crystal & system & theory & remark & atomic s spin population ρ$_{s}$ in the PAW sphere [electrons] & spin-up minus spin-down p occupancy of the atom's PAW sphere [electrons] & net spin of d character in the atom's projector augmented-wave sphere [electrons] \\
\hline
amorphous InGaZnO$_{4}$ quenched at 270 K/ps & In atom (neighbours O at 2.02, 2.03, 2.15, 2.32 and 2.42 Å; nearest metal In at 3.12 Å; 2.77 Å from the defect) at an O vacancy (charge +1; the missing O was bonded to 3 In and 1 Ga; nearest metals In at 2.1 Å, In at 2.3 Å, Ga at 2.7 Å, In at 2.8 Å and In at 3.6 Å) & r2SCAN meta-GGA & a learned potential made the glass; it may ionize in a larger cell; this form is never the stable one in HSE06 & 0.007 & -0.001 & 0.000 \\